Formula & Symmetry & Method & V/N [A^3/atom] \\
\hline
AgAl4Ba4O15Y3 & P63mc, hexagonal & DFT-r2SCAN & 13.8 \\
As4Ga2HgSi & I-42m, tetragonal & DFT-HSE06 & 23.4 \\